{"formula": "Co1 Na4 O4", "sg": "No. 2", "case": "Cl_O defect (site 4 of 4), 1 of 16 replaced", "xc": "r2SCAN", "remark": "not the ground state", "total magnetic moment per cell [μB]": 19, "largest local magnetic moment (spin contribution) [μB]": 3.064}